hydrogen interstitial close to the amorphous La₂O₃/amorphous SiO₂ interface, d = 1.8 Å from interface 2 into a-La₂O₃, bonding: 1 O (q = +1), 3 La (q = -1), E_F = VBM of a-La₂O₃, reference: molecular H₂
functional: r²SCAN
remark: one site in one model; includes a wider rearrangement of the stack; not converged with the cell's size; not checked against measurements
E_form(q = +1): -2.24 eV

clean (101̄0) facet of AlN, ordered monolayer of the sulfonic acid C6H6O3S (R-SO3H → RSO3* + H*, R = phenyl, H* on a surface anion), 4.32 molecules/nm², 2 per cell
functional: BEEF-vdW on rev-vdW-DF2 geometries
remark: not checked against measurements
reaction energy per molecule relative to the uncoated surface and gas-phase molecules (negative = favorable): -4.29 eV

ferroelectric orthorhombic HfO₂, Si–Ti complex (SiHf–TiHf), most stable geometry for each charge state
functional: DD-r2SCAN
remark: the spin is unsure; its two charges lie on unlike sites or axes; not checked against measurements
(−1/−2) charge transition level above the VBM: 5.52 eV
∂(ε(-1/-2) − E_VBM)/∂P: 53 meV/GPa
rate of change with pressure of E_C − E_T for the (-1/-2) level: -41 meV/GPa

silicon (100)-(2×1) with each dimer atom bonded to one hydrogen, after 3.4 per nm² of the hydrogen is replaced by fluorine, one impact of a neutral 25 eV Ar atom, normal incidence aimed 1.44 Å from F and 1.75 Å from Si, the first 1.5 Å above the top and the second at the top, slab at 0 K, at F_max on the projectile
functional: r²SCAN
remark: not checked against measurements; one trajectory, not a mean
potential energy V (zero for the slab at rest with the projectile far away): 8.77 eV

wurtzite GaN in P6₃mc, #186, As–Fe complex (AsN–FeGa), charge +2, spin 5/2, about Cs symmetry, nucleus: Fe with 3 N at 1.91 Å and 1 As at 2.32 Å, part of the defect and with the most spin
functional: HSE06
remark: a state with opposed spins is lower; not HSE06's ground state
atomic spin population (Voronoi partitioning): 3.671 electrons
site-projected net spin of s character (PAW sphere): 0.023 electrons
p contribution to the site's PAW-sphere spin magnetisation: 0.065 electrons
d-projected spin magnetization within the atom's PAW sphere: 3.519 electrons

alpha-Al₂O₃, Ga–Ga complex (GaAl–GaAl), charge -1, spin 1/2, about C1 symmetry, nucleus: O with 2 Al at 1.79 to 1.86 Å and 2 Ga at 1.99 to 2.00 Å, 2.0 Å from the atom with the most spin
functional: HSE06
remark: this charge is never the stable one
a_iso(¹⁷O): -186 MHz
¹⁷O dipolar hyperfine coupling T (A∥ = a_iso + 2T): -15.9 MHz
atomic spin population (Voronoi partitioning): 0.108 electrons
site-projected net spin of s character (PAW sphere): 0.020 electrons
p contribution to the site's PAW-sphere spin magnetisation: 0.073 electrons

SiH₃ adsorbed on (112)-oriented, Si-terminated tetragonal MoSi₂ after prior adsorption of 6.5 I atoms/nm², cell cross-section 1.24 nm^2
functional: rev-vdW-DF2
remark: this method missed its lab check on clean surfaces; the surface itself rearranges; the layer has a lower arrangement that the search missed
formation energy ΔE_f with respect to gaseous SiH₄ and H₂: 0.05 eV
weakening of adsorption relative to the clean surface (positive if weaker): 0.83 eV

ordered Hf₀.₅Zr₀.₅O₂ in Pc, #7, La–W complex (LaHf–WHf), polar orthorhombic phase, Hf and Zr in alternate (001) planes, charge -2, spin 3/2, about C1 symmetry, nucleus: Zr with 7 O at 2.05 to 2.31 Å, 3.46 Å from the atom with the most spin
functional: PBEsol on HSE06 geometries
atomic spin population (Voronoi partitioning): 0.023 electrons

bare InP(110) following oxygen adsorption, 4.1 × 10¹⁴ cm⁻² O added, reaction O(g) → O(surface), 1.47 nm^2 surface supercell
functional: HSE06//r2SCAN+rVV10
remark: r2SCAN+rVV10 missed its lab check on metals; a rebuilt layer, which a real surface needn't reach
average ΔE of reaction over the coverage range from zero to the present coverage: -5.61 eV

monoclinic Ga₂O₃, Sn–vacancy complex (SnGa–VGa), charge -1, spin 1/2, on the Ga site with 4 O at a mean 1.84 Å and the Ga site with 4 O at a mean 1.84 Å, about Cs symmetry, nucleus: Ga with 4 O at 1.83 to 1.86 Å, 4.28 Å from the atom with the most spin
functional: HSE06
remark: this charge is never the stable one; the isotropic part lacks core polarization
⁶⁹Ga principal hyperfine coupling constant (smallest in magnitude): -3.85 MHz
middle principal value of A(⁶⁹Ga) by magnitude: -4.67 MHz
largest-magnitude principal value of the ⁶⁹Ga hyperfine tensor: -4.79 MHz

bare, unpassivated (1̄11) surface of the monoclinic polymorph of ZrO₂, N atom (in C4H10N; bonded to 2 C, and to Zr of the surface) of reacted Ta(NtBu)(NEt2)3 (split into C12H29N3Ta (on O and Zr) and C4H10N (on Zr)), adsorbed at an areal density of 0.56/nm²
functional: r2SCAN+rVV10
remark: other products may be lower
min. N-C bond distance: 1.46 angstrom
length of the longest nitrogen–carbon bond: 1.47 angstrom
nitrogen–zirconium bond distance to the surface: 2.16 angstrom
vertical distance above the highest heavy atom of the adsorbate-free surface: 0.8 angstrom

TaSi₂ in P6₂22, #180, solute Y atoms, Δμ_i ≤ 0 and vacancy E_f ≥ 0 as the only bounds on the rich limits, no limits from other compounds
functional: r²SCAN
remark: this method missed its lab check; this route is in doubt
equilibrium activation energy for diffusion by the Ta vacancy mechanism, relative to its most stable site (Ta-rich limit): 9.04 eV
activation energy for Ta-vacancy-mediated diffusion at equilibrium under Si-rich conditions, referenced to the most stable site: 7.66 eV

CH3CH(CH3)OH adsorbed on Ru(0001) precovered with 2.9 tmm per nm², 1.02 nm² cell, tmm: trimethylenemethane
functional: optB88-vdW//rev-vdW-DF2
remark: the same calculation in rev-vdW-DF2 missed its lab check on clean surfaces; it binds differently on the clean surface
weakening of adsorption relative to the clean surface (positive if weaker): 0.51 eV

a-InGaZnO₄ (cooling rate 270 K/ps), O atom (neighbours Ga at 1.86 Å (which has 4 O), Zn at 2.06 Å (5 O), In at 2.22 Å (6 O)), quenched sample no. 7, free of defects, convolved with a 1 eV broadening function, energies calibrated on the observed peak of ZnO
functional: r2SCAN with half a core hole
remark: not checked against measurements; a learned potential made the glass
O K-edge XAS peak cross-section (1st of 3 peaks): 1.21 Mb
maximum cross-section σ_max of O K-edge absorption peak 2 of 3: 1.14 Mb
O K-edge absorption cross section at the 3rd of 3 peaks: 0.41 Mb

aqueous Ti-O scission with H₂PO₄⁻ as the etching species (Ti(OH)₃-OTi(OH)₃ cluster for TiO₂), with 3 extra explicit water molecules and 1 M etchant, route where the new group first attaches to the metal
functional: ωB97M-V/SMD//B3LYP-D4
remark: this method missed its lab check; includes the metal's uptake of water; the metal may hold too few waters; forms with a further bridge, which can be much lower, were left out
electronic energy of the reactant complex relative to the isolated reactants: -94.2 kJ/mol
relative electronic energy of the intermediate with the bond uncleaved and a new ligand other than water at the metal center (separated reactants = 0): -122.0 kJ/mol
electronic energy change from the isolated reactants to transition state 2 (Ti-O bond dissociation): -73.0 kJ/mol
electronic energy of the post-reactive complex measured from the reactants at infinite separation: -82.7 kJ/mol

In-Ga-Zn oxide (amorphous, 2:1:3 metal atomic ratio), O atom (bonded to 1 Ga and 2 Zn; 3.70 Å from the defect) at an O vacancy holding one H (charge -1; as H on metal; the missing O was bonded to 1 In, 1 Ga and 1 Zn; nearest metals Zn at 1.7 Å, Ga at 1.7 Å, In at 2.3 Å, In at 2.8 Å and Zn at 3.2 Å)
functional: HSE06 on r2SCAN geometries
remark: such values missed their lab check; a learned potential made the glass; it may ionize in a larger cell; metals trap two of the electrons, and in HSE06 such forms are almost never as stable as charge +1
¹⁷O quadrupolar coupling constant C_Q: 5.20 MHz